We ran DFT-r2SCAN on wurtzite AlN with 4.17% B on the cation sublattice ((0001) film, +1% biaxial strain, Al<sub>46</sub>B<sub>2</sub>N<sub>48</sub> SQS cell, homogeneous polarization switching via the h-BN-like structure) and found that its half the switched polarization along c is 132.2 μC cm⁻². We ran rev-vdW-DF2 on the reaction SiI* + H* → HI* + Si* on Ni-terminated δ-Ni2Si(100) (axes b < a < c) (remark: a lower path, on which other bonds change too, may exist) and found that its r(Si···I) of the scissile bond in the transition structure is 4.02 Å, its length of the forming I-H bond in the transition state is 1.71 Å, its imaginary frequency of the transition state (magnitude, rigid slab) is 58 1/cm, its transition-state net Bader charge of the adsorbate is 0.44 e and its ZPE difference between transition state and initial state is -0.03 eV. When ClF<sub>3</sub> adsorbed on the amorphous Al<sub>2</sub>O<sub>3</sub> surface carrying 7.2 OH per square nanometre (undissociated, 0.90 molecules/nm²) is calculated with HSE06-D3//r²SCAN+rVV10 (remark: not checked against measurements; one small patch, and a learned potential made the glass; the surface is metastable, as it has a lower form; at best metastable, as a reacted form is lower in r2SCAN+rVV10), the adsorption energy (negative if bound) is -0.88 eV. When cyclopentadiene adsorbed on Mo(111) is calculated with detailed balance with unit sticking on r²SCAN+rVV10//rev-vdW-DF2 (remark: the same calculation in rev-vdW-DF2 missed its lab check on binding energies), the log10 k<sub>des</sub> (s⁻¹) at 200 °C is -9.6, the log10 k<sub>des</sub> (s⁻¹) at 300 °C is -4.8 and the log10 k<sub>des</sub> (s⁻¹) at 400 °C is -1.5. When the metal atom (of those within 4 Å) whose 1s level changes most at an O vacancy (charge +2) in a-InGaZnO (In:Ga:Zn = 1:1:4) is calculated with r²SCAN ΔSCF (remark: not checked against measurements; a learned potential made the glass; without the cell's charged background, about 0.2 eV higher per unit of positive charge; some sites include a lasting rearrangement of the glass), the average In 3d chemical shift at 4 indium sites from the mean indium binding energy in the defect-free film is 0.35 eV, the In 3d XPS binding-energy shift from the element's average in the defect-free film (lowest of 4 sites occupied by In) is 0.23 eV, the XPS binding-energy shift of In 3d from the indium average in the defect-free film (highest value among 4 sites where the probed atom is In) is 0.47 eV, the average Zn 2p chemical shift at 11 zinc sites from the mean zinc binding energy in the defect-free film is 0.70 eV, the Zn 2p XPS binding-energy shift from the element's average in the defect-free film (lowest of 11 sites occupied by Zn) is -0.13 eV and the XPS binding-energy shift of Zn 2p from the zinc average in the defect-free film (highest value among 11 sites where the probed atom is Zn) is 1.13 eV. When a missing silicon atom in α-quartz silicon(IV) oxide (No. 154) (charge -3, spin 1/2, about C1 symmetry, nucleus: O with 2 Si at 1.58 to 1.82 Å, part of the defect, 2.97 Å from the atom with the most spin) is calculated with r²SCAN on HSE06 geometries (remark: HSE06, which gave the structure, may spread the hole too far), the ¹⁷O nuclear quadrupole coupling e²Qq/h is -5.71 MHz and the spin density integrated over the atom's Voronoi cell is -0.001 electrons. When polar orthorhombic (Pca21) ZrO2 with Gd on 6.25% of the cation sites, Ti on 3.12% of the cation sites and compensating vacancies on 1.56% of the O sites (stress-free, one quasi-random Zr29Gd2TiO63 cell) is calculated with DFT-r2SCAN, the ε<sub>r</sub>^S (static, mean) is 29.4, the ε<sub>11</sub>^S (static, a = long axis) is 22.5, the low-frequency dielectric constant along [010], clamped cell is 29.2 and the static k value along the polar c axis at fixed strain is 36.4. When an In atom (bonded to 6 O; 3.68 Å from the defect) at interstitial H (charge -1; as H on metal; nearest metals In at 1.9 Å, In at 2.0 Å, In at 2.9 Å, In at 3.1 Å and In at 3.1 Å) in In<sub>2</sub>O<sub>3</sub> in the amorphous state is calculated with LAK on r²SCAN geometries (remark: such values missed their lab check, which had only other elements; a learned potential made the glass; usually not the lowest form at this charge), the ¹¹⁵In nuclear quadrupole coupling constant (C_Q) is 204 MHz. We ran optB86b-vdW on an antiparallel HfS<sub>2</sub> homobilayer switching from AbC AcB to AbC BaC stacking by interlayer sliding (2 GPa out-of-plane compression, bottom-to-top site notation, anions capitalized) (remark: the same calculation in r2SCAN+rVV10 missed its lab check; sensitive to the choice of valence shells) and found that its domain wall width w<sub>shear</sub> (FK model) is 3.45 nm. We ran scalar-relativistic PBE0 on an isolated Br⁰–Hg⁰ atom pair (head-on impact, CM-frame energies, lowest electronic state obtained) (remark: not checked against measurements) and found that its r<sub>min</sub> at 1000 eV is 0.705 Å and its r<sub>min</sub> at 3000 eV is 0.515 Å. When the reaction Al(CH3CH(CH2)CH3)(N(CH3)2)* → Al(CH3CH(CH2)CH3)* + N(CH3)2* on Al/Sc-terminated Al3Sc(111) is calculated with rev-vdW-DF2, the r(Al···N) of the scissile bond in the transition structure is 3.12 Å, the imaginary frequency of the transition state (magnitude, rigid slab) is 56 1/cm and the ZPE difference between transition state and initial state is -0.04 eV. When I at a vacancy trap site in cubic copper (No. 225) is calculated with DFT-r2SCAN (remark: not checked against measurements; the small cell strains the interstitial, raising its energy), the common logarithm of the vacancy content per matrix atom that puts half of the I in I–vacancy complexes at 100 °C is -59.5, the common logarithm of the vacancy content per matrix atom that puts half of the I in I–vacancy complexes at 400 °C is -32.4 and the common logarithm of the vacancy content per matrix atom that puts half of the I in I–vacancy complexes at 800 °C is -19.9. When the gas-phase dissociation AsH2(OMe)⁻ → AsH2⁻ + OCH3 is calculated with ωB97M-V//ωB97X-D3(BJ) (remark: not checked against measurements; the ion is at best metastable), the fragmentation energy at 0 K is 1.18 eV. We ran r²SCAN+rVV10 on the reaction Al (adatom) + Ge (top layer) → Al (top layer) + Ge (adatom) (an adatom's exchange into the top layer) on clean Si(001)-2x1, Ge top layer (slab model with a 2.36 nm² lateral cell) and found that its zero-point energy difference between transition state and initial state is -0.02 eV and its ZPE correction to the reaction energy is 0.00 eV. When *Ir(CH<sub>2</sub>CHCH<sub>2</sub>)<sub>3</sub> → *Ir(CH<sub>2</sub>CHCH<sub>2</sub>)<sub>2</sub>(CH<sub>2</sub>CHCH) + *H on the Al/Ir-terminated IrAl(110) facet is calculated with optB88-vdW//rev-vdW-DF2 (remark: this method puts whole depositions too far uphill), the reaction energy E<sub>rxn</sub>, non-interacting separate adsorbates is -2.37 eV. We ran PBEsol on rescaled r²SCAN geometries on the F-O pair (F off-centre on a vacant Al site and interstitial O) in Al (Fm-3m) (108-site supercell) (remark: not checked against measurements; takes r2SCAN's k-mesh correction, which is too large for this functional; may include binding to the vacancy beside F; the interaction reaches far, so further shells and periodic images may matter) and found that its maximum binding energy among the configurations examined (attraction positive) is 0.306 eV.